{"formula": "Mo2Ti3Mn", "sg": "R-3m", "xc": "DFT-PBEsol", "elastic stiffness c33 [GPa]": 267.2, "elastic stiffness c44 [GPa]": 67.57, "Poisson's ratio (Voigt–Reuss–Hill average)": 0.340, "longitudinal sound velocity vl (polycrystalline) [km s⁻¹]": 6.057, "transverse wave speed cT in a polycrystalline solid [km s⁻¹]": 2.986, "ΘD (elastic) [K]": 406.6}
{"formula": "RuCoNiAl3", "sg": "P3m1", "xc": "DFT-PBEsol", "elastic stiffness c33 [GPa]": 378.5, "elastic stiffness c44 [GPa]": 87.17, "Drude plasma energy ħω_p averaged over directions [eV]": 4.337, "basal-plane Drude plasma energy ħω_p [eV]": 4.339, "unscreened plasma frequency along c [eV]": 4.332, "⟨ρλ⟩ (orientational average) [10⁻¹⁶ Ω m²]": 13.42}